Calculated properties

r2SCAN meta-GGA predicts that Ba2Ho(BO3)2Cl (P2_1/m, No. 11) has a percentage contribution of the strongest mode to the total integrated Raman intensity of 11.

r2SCAN meta-GGA gives Al11O15N (P1, No. 1) a percentage contribution of the strongest mode to the total integrated Raman intensity of 7.